First-principles data

Crystal	System	Theory	Remark	Activation barrier from the separately adsorbed reactants [eV]
surface step CHCHCCH2O* + O* → CHCHCCHO* + OH* on the (10-15) face of ruthenium	-	r2SCAN+rVV10//rev-vdW-DF2	the same calculation in rev-vdW-DF2 missed its lab check	1.78
reaction Mo(PhEt)2* + O* → Mo(PhEt)* + cyclo[C(CH2CH3)(O)CHCHCHCHCH]* on Mo(321)	PhEt: ethylbenzene	RPBE//rev-vdW-DF2	close to its periodic image, so may depend on the cell's size; the saddle is only one stage's, and another may be higher; DFT didn't follow the whole path	2.45